{"compound": "hexagonal BN", "system": "aluminum–beryllium complex (Al_B–Be_B), at the measured lattice, charge -1, atom: N with 2 B at 1.44 to 1.67 Å, 1 Be at 1.62 Å and 1 Al at 1.77 Å, part of the defect", "method": "r2SCAN ΔSCF", "remark": "such values missed their lab check", "N 1s core-level shift relative to the perfect crystal [eV]": -1.92, "initial-state N 1s binding-energy shift with respect to the pristine crystal [eV]": -1.87, "core-hole screening component of the nitrogen 1s XPS chemical shift vs. the defect-free crystal [eV]": -0.05}
{"compound": "zircon-type ZrSiO4", "system": "fluorine–nitrogen complex (F_O–N_O), charge 0, atom: N with 1 Si at 1.62 Å and 2 Zr at 2.08 to 2.14 Å, part of the defect", "method": "PBEsol ΔSCF on r2SCAN geometries", "remark": "such values missed their lab check", "N 1s core-level shift with respect to N_O in the -1 charge state [eV]": 0.64}
{"compound": "clean wurtzite ZnO(10-10)", "system": "N atom (in H3N2; bonded to H and N, and to Zn of the surface) of the adsorbed product of the step N2H4 → NHNH2* + H* (N2H4 dissociates at a bond to H), coverage 0.75 per nm²", "method": "r2SCAN ΔSCF on r2SCAN+rVV10 geometries", "remark": "not checked against measurements; the product may have lower forms", "N 1s binding energy shift relative to N bonded to 2 H and N in gas-phase N2H4 [eV]": -2.58, "ΔBE_initial-state(N 1s) vs. N bonded to 2 H and N in N2H4(g) [eV]": -0.17, "final-state contribution to the N 1s core-level shift relative to N bonded to 2 H and N in gas-phase N2H4 [eV]": -2.41}
{"compound": "wurtzite AlN", "system": "yttrium–nitrogen complex (Y_Al–N_i), charge -1, atom: N with 1 N at 1.49 Å, 2 Al at 1.76 to 1.87 Å and 1 Y at 2.19 Å, part of the defect", "method": "HSE06 ΔSCF on r2SCAN geometries", "remark": "such values missed their lab check", "N 1s core-level shift relative to the perfect crystal [eV]": -0.93}
{"compound": "surface-hydroxylated m-ZrO2(-111) (4.5 OH_br/nm²)", "system": "N atom (in C7H11HfN; bonded to 2 C and Hf, and to Zr of the surface) of the adsorbed product of the step O-H* + O-Hf(C5H5)(NMe2)2* → (O)2Hf(C5H5)(NMe2)* + HNMe2 (earlier: HfCp(NMe2)3 binds at O-H and loses NMe2 as HNMe2), coverage 0.75 per nm²", "method": "PBEsol ΔSCF on r2SCAN+rVV10 geometries", "remark": "not checked against measurements; the product may have lower forms", "nitrogen 1s core-electron binding-energy shift relative to N bonded to 2 C and Hf in gaseous HfCp(NMe2)3, averaged over 3 such atoms [eV]": -0.04}
{"compound": "Al0.25Ga0.75N with Si3N4 films on its polar faces", "system": "N atom (bonded to 2 Si at 1.62 to 1.69 Å with an angle of 117°; 2.4 Å from the defect's centre; 3.9 Å into the amorphous Si3N4 from the interface at the N face (000-1) of Al0.25Ga0.75N) at interstitial H (charge -1; 5.4 Å into the amorphous Si3N4 from the interface at the N face (000-1) of Al0.25Ga0.75N) in a stack", "method": "r2SCAN ΔSCF on HSE06 geometries", "remark": "atoms' shifts narrowly missed their lab check; one small model of the interface; includes a wider rearrangement of the stack", "EB(N 1s, with defect) − EB(N 1s, same atom without defect) [eV]": -2.23}
{"compound": "zircon-type HfSiO4", "system": "nitrogen–silicon complex (N_O–Si_Hf), charge +3, atom: N with 2 O at 1.46 Å, 1 Si at 1.85 Å and 1 Hf at 2.91 Å, part of the defect", "method": "HSE06 ΔSCF on r2SCAN geometries", "remark": "such values missed their lab check", "N 1s core-level shift with respect to N_O in the -1 charge state [eV]": 8.28}
{"compound": "clean Cu(111)", "system": "N atom (bonded to 2 C and Zr; N-C 1.45 Å, N-Zr 2.08 Å) of intact adsorbed Zr(NMe2)4, coverage 0.67 per nm²", "method": "RPBE ΔSCF on r2SCAN+rVV10 geometries", "remark": "not checked against measurements; the hole is probably overscreened in this small cell; a charge-transfer final state, so the main line may lie higher", "N 1s BE shift (adsorbate-free surface WF added, ref. N bonded to 2 C and Zr in TDMAZ gas) [eV]": -0.19}
{"compound": "clean Ir(111)", "system": "N atom (in C4H12N2Si; bonded to 2 C and Si) of reacted SiH2(NMe2)2 (split into C4H12N2Si (on Ir) and 2 × H (on Ir)), coverage 0.98 per nm²", "method": "r2SCAN ΔSCF on r2SCAN+rVV10 geometries", "remark": "not checked against measurements; other products may be lower", "core-level N 1s binding-energy shift (relative to N bonded to 2 C and Si in gaseous SiH2(NMe2)2, after adding the adsorbate-free surface's work function) [eV]": -0.26, "initial-state part of the N 1s shift (relative to N bonded to 2 C and Si in gaseous SiH2(NMe2)2, after adding the adsorbate-free surface's work function) [eV]": 1.81, "final-state (screening) part of the N 1s shift (relative to N bonded to 2 C and Si in gaseous SiH2(NMe2)2, after adding the adsorbate-free surface's work function) [eV]": -2.07}
{"compound": "α-cristobalite SiO2(101) with 4.9 single silanols per nm²", "system": "N atom (in H5N2Si; bonded to H, N and Si) of the adsorbed product of the step O-SiH3* + N2H4 → O-SiH2(NHNH2)* + H2 (earlier: SiH3(NiPr2) binds at O-H and loses NiPr2 as HNiPr2), coverage 0.61 per nm²", "method": "HSE06 ΔSCF on r2SCAN+rVV10 geometries", "remark": "not checked against measurements; the product may have lower forms", "N 1s binding energy shift relative to N bonded to 2 H and N in gas-phase N2H4 [eV]": -0.64}
{"compound": "surface-hydroxylated m-HfO2(001) (7.6 OH_br/nm²)", "system": "N atom (bonded to 2 H and C, and to Hf of the surface; donating an H bond to O) of intact adsorbed aniline, coverage 0.95 per nm²", "method": "PBEsol ΔSCF on r2SCAN+rVV10 geometries", "remark": "not checked against measurements", "N 1s photoemission binding-energy shift ΔEb from the N site bonded to 2 H and C in an isolated aniline molecule [eV]": -0.40}
{"compound": "clean Mo(110)", "system": "N atom (bonded to 2 C and W, and to Mo of the surface) of intact adsorbed W(NtBu)2(NMe2)2, coverage 0.65 per nm²", "method": "PBEsol ΔSCF on r2SCAN+rVV10 geometries", "remark": "not checked against measurements; partly dissociated, with a bond stretched by over 18%; at best metastable, as a reacted form is lower", "core-level N 1s binding-energy shift (relative to N bonded to 2 C and W in gaseous W(NtBu)2(NMe2)2, after adding the adsorbate-free surface's work function) [eV]": -0.40}
{"compound": "clean (100) surface of TiN", "system": "N atom (bonded to 2 C and Hf, and to Ti of the surface; N-C 1.46 to 1.47 Å, N-Hf 2.29 Å, N-surface Ti 2.28 Å; one of 2 alike) of intact adsorbed HfCp(NMe2)3, coverage 0.86 per nm²", "method": "r2SCAN ΔSCF on r2SCAN+rVV10 geometries", "remark": "not checked against measurements; the hole is probably overscreened in this small cell", "core-level N 1s binding-energy shift (relative to N bonded to 2 C and Hf in gaseous HfCp(NMe2)3, a mean over 3 such atoms, after adding the adsorbate-free surface's work function) [eV]": -1.00, "final-state (screening) part of the N 1s shift (relative to N bonded to 2 C and Hf in gaseous HfCp(NMe2)3, a mean over 3 such atoms, after adding the adsorbate-free surface's work function) [eV]": -1.90}
{"compound": "Si(100)-(2×1), with one OH and one H on each dimer, and every OH on the same side of the row", "system": "N atom (bonded to 2 C and Hf; one of 4 alike) of intact adsorbed Hf(NEtMe)4, coverage 0.42 per nm²", "method": "PBEsol ΔSCF on r2SCAN+rVV10 geometries", "remark": "not checked against measurements; the surface is metastable, as it has a lower form; at best metastable, as a reacted form is lower", "N 1s binding energy shift vs. N bound to 2 C and Hf in gaseous TEMAH [eV]": -0.42}
{"compound": "hydroxylated (0001)-oriented α-Al2O3 slab with 5.1 singly coordinated and 5.1 bridging OH groups per nm²", "system": "N atom (bonded to 2 C, and to Al of the surface) of intact adsorbed pyridine, coverage 0.73 per nm²", "method": "r2SCAN ΔSCF on r2SCAN+rVV10 geometries", "remark": "not checked against measurements; a bond of the surface opens", "N 1s CLS relative to N bonded to 2 C in gas-phase pyridine [eV]": 1.66, "initial-state part of the N 1s shift (relative to N bonded to 2 C in gaseous pyridine) [eV]": 2.77, "final-state (screening) part of the N 1s shift (relative to N bonded to 2 C in gaseous pyridine) [eV]": -1.11}
{"compound": "unpassivated germanium (100) in the p(2×2) tilted-dimer structure", "system": "N atom (in C4H13N2Si; bonded to 2 C and Si, and to Ge of the surface) of the adsorbed product of the step SiH(NMe2)3 → SiH(NMe2)2* + NMe2*, coverage 0.78 per nm²", "method": "r2SCAN ΔSCF on r2SCAN+rVV10 geometries", "remark": "not checked against measurements; the product may have lower forms", "N 1s BE shift relative to N coordinated to 2 C and one Si in tris(dimethylamino)silane (TDMAS) vapor [eV]": 0.67, "ΔBE_initial(N 1s) vs. N bonded to 2 C and Si in SiH(NMe2)3(g) [eV]": 3.07, "final-state effect in the N 1s core-level binding energy shift with respect to N coordinated to 2 C and Si in gas-phase 3DMAS [eV]": -2.40}